DFT results

Formula & Space group & Case & Method & Remark & Isotropic component of the ¹⁷⁷Hf hyperfine tensor [MHz] & Dipolar ¹⁷⁷Hf hyperfine coupling constant T (A∥ = a$_{iso}$ + 2T) [MHz] \\
\hline
polar orthorhombic HfO$_2$ & Pca2$_1$, No. 29 & Sc$_\text{Hf}$ center, charge 0, spin 1/2, about C1 symmetry, nucleus: Hf with 7 O at 2.03 to 2.25 Å, 2.25 Å from the atom with the most spin & DD-PBE0 on HSE06 geometries & a lower, rearranged state exists; the electron may be partly the host's own; the isotropic part lacks core polarization & -14.4 & -0.67 \\